According to PBEsol+SOC, hcp La (space group P63/mmc) has a density of states within about 0.2 eV of the Fermi level of 1.793 states/eV per atom and a mean Fermi velocity of 3.336 10⁵ m/s.